Simulation summary

Calculations on V6Zn2CSe (space group P4/mmm) (at the lattice parameters of Mn6Zn2CSe) with DFT-PBEsol yield a ⟨dNN⟩ of 2.134 Å and a mean distance between the V site and its first-shell neighbors of 2.007 Å.
With MACE-MPA-0 (machine-learned potential), we obtain for TaNb3Sb4 (space group Pmm2) a B0 of 148 GPa.
With DFT-PBE, we obtain for CdS (space group P6_3mc) (at the lattice parameters of CdSe) a second-order elastic constant C33 of 55.75 GPa, a second-order elastic constant C44 of 16.14 GPa, a νH of 0.230, a polycrystalline P-wave velocity of 3.579 km s⁻¹, a transverse sound velocity vt of the polycrystalline aggregate of 2.119 km s⁻¹ and a Debye temperature from elastic constants of 224.7 K. When unstrained CdS (B4 (α-ZnS type), P63mc) is measured, the C33 is 91.83 GPa (300 K). When unstrained CdS (P63mc) is measured, the longitudinal speed of sound is 4.5 km/s (300 K), the transverse speed of sound is 1.79 km/s and the Debye temperature is 210 K (300 K). When unstrained CdS (greenockite, P63mc) is measured, the C44 is 15 GPa (298 K). When unstrained CdS (hexagonal, P63mc) is measured, the Poisson's ratio is 0.38 (polycrystal, 293 K).
With HSE06@PBE, we obtain for PbZnO2 (space group P4mm) (-1.2% [110] uniaxial strain) a calculated minimum direct band gap of 3.086 eV.